Simulation summary

Crystal & Case & Method & Remark & Change in adsorption energy from the clean surface (positive if weaker) [eV] \\
\hline
COOH adsorbed on Ru(10-15) precovered with 1.2 chd per nm² & 1.69 nm² cell, chd: 1,3-cyclohexadiene & rev-vdW-DF2 & this method missed its lab check on clean surfaces; the clean surface's cell may differ in width & 0.06 \\